Simulation summary

Mg2SnGeO6 in No. 146
functional: DFT (PBE)
formation energy: -2.07 eV/atom

TiZrSnSiO8 in No. 2
functional: MACE-MPA-0 (machine-learned potential)
elastic Debye temperature: 674.8 K

Al2GeSiO7 in No. 8, (010) face, 11.8 Å film
functional: DFT (PBEsol)
ionization energy: 7.14 eV

AlB2-type CrB2 in P6/mmm, (11-20) surface, 7.4 Å film
functional: CHGNet 0.3.0 (machine-learned potential)
surface energy: 1.30 J/m2

NaMgF3 in Pnma
functional: rev-vdW-DF2
calculated band gap: 7.15 eV

In2GaAlP4 in No. 8, neutral missing P atom (site 7 of 8), 32-atom cell
functional: DFT (PBEsol)
remark: doubtful
net spin moment of the cell: 0.325 μB
largest spin moment on one atom: 0.028 μB

TaNbN2 in No. 7
functional: AM05
remark: doubtful
hole mass (harmonic mean over directions): 0.167 m_e

ScNbSi2 in Pmn21, (010) surface, 13.9 Å film
functional: DFT-LDA
ionization energy: 2.56 eV

HfTiO4 in No. 11, (010) face, 3.6 Å film
functional: DFT (PBE)
ionization energy: 7.81 eV

Si3C2Sn in No. 156, (11-20) face, 7.0 Å film
functional: DFT (PBE)
work function: 4.34 eV

VCo3 in No. 139, (100) face, 5.2 Å film
functional: rev-vdW-DF2
remark: doubtful
work function: 4.81 eV

AlSb, (110) face, 13.2 Å film
functional: PBEsol+D3(BJ)
electron affinity: 4.24 eV
lab value: electron affinity = 3.6 eV (single crystal, (110) face, 300 K)

nitratine (NaNO3), Hg at the Na position, 1 in 8
functional: AM05
net spin moment of the cell: 1 μB
largest spin moment on one atom: 0.243 μB

AuInSeTe in R3m, Hg substituting for In, 1 in 7
functional: DFT (PBE)
lattice constant a: 4.514 Å
lattice constant c: 21.83 Å
mean distance from the doped site to its 4 nearest neighbours: 2.875 Å
change in volume per atom: -0.893 %

SnGeSe4, sheet
functional: HSE06@PBE
ionization energy: 6.26 eV

BaSrMn2O6 in P-6m2
functional: DFT (PBEsol)
remark: not the ground state
density: 5.566 g/cm³
mean distance to the nearest neighbour: 2.071 Å
lattice constant a: 5.540 Å
lattice constant c: 4.836 Å
mean distance from Ba to its 12 nearest neighbours: 2.876 Å
mean distance from Sr to its 12 nearest neighbours: 2.875 Å

Ti5C2N3 in No. 12
functional: DFT (PBE)
formation energy: -1.44 eV/atom

CdZnSSe in No. 160, neutral missing Cd atom, 28-atom cell
functional: DFT (PBEsol)
remark: doubtful: the moment doesn't fit the electron count, so bands are partly filled on this k-mesh
net spin moment of the cell: 0.587 μB
largest spin moment on one atom: 0.099 μB

Ga in No. 64, (010) face, 15.5 Å film
functional: optB86b-vdW
remark: doubtful
density of states within about 0.2 eV of the Fermi level: 0.510 states/eV per atom

MgNi2P in No. 62, (100) face, 16.0 Å film
functional: DFT (PBE)
remark: doubtful: it includes the strain energy of another functional's geometry
surface energy: 1.34 J/m2

Cs2NbF6 in No. 164, neutral Cs self-interstitial, 27-atom cell
functional: DFT (PBE)
largest shift of a host atom: 1.108 Å

WMo2CrN4 in P-3m1, In substituting for Cr, 1 in 4
functional: LAK
remark: doubtful: it includes the strain energy of another functional's geometry
substitution energy: 2.69 eV

Hf3ZrS5Se3 in No. 6, P at the S position (site 3 of 5), 1 in 10
functional: DFT (PBE)
remark: doubtful: it includes the strain energy of another functional's geometry
substitution energy: 2.40 eV

SnSiGe2 in No. 156, (11-20) face, 6.2 Å film, hydrogen-capped
functional: DFT (PBEsol)
electron affinity: 3.19 eV